{"formula": "SbAsSe₃", "sg": "Pnma, #62", "case": "samarium-for-antimony substitution, in the growth that favours it most", "xc": "r²SCAN+rVV10 with HSE06 band edges", "remark": "further charges may be stable", "defect formation energy at the valence band maximum (q = +2) [eV]": 0.60, "defect formation energy at the valence band maximum (q = 0) [eV]": 0.72, "defect formation energy at the valence band maximum (q = -2) [eV]": 2.40}
{"formula": "Ag4 Rb2 S3", "sg": "C2/m", "case": "vanadium-for-Ag substitution, site 4i at 0.48 0 0.87, in the growth that favours it most", "xc": "r²SCAN with HSE06 band edges", "remark": "further charges may be stable", "defect formation energy at the valence band maximum (q = +4) [eV]": 1.63, "defect formation energy at the valence band maximum (q = +3) [eV]": 1.11, "defect formation energy at the valence band maximum (q = +2) [eV]": 1.12}
{"formula": "rhombohedral LaAlO3", "case": "Mg_Al defect, in the growth that favours it most", "xc": "r²SCAN with HSE06 band edges", "remark": "further charges may be stable", "defect formation energy at the valence band maximum (q = -1) [eV]": 2.15}
{"formula": "Bi3 Sb1 Te6", "sg": "R-3m", "case": "N_Te defect, site 6c at 0 0 0.21, in the growth that favours it most", "xc": "r²SCAN+rVV10 with HSE06 band edges", "defect formation energy at the valence band maximum (q = 0) [eV]": 3.58, "defect formation energy at the valence band maximum (q = -1) [eV]": 3.58}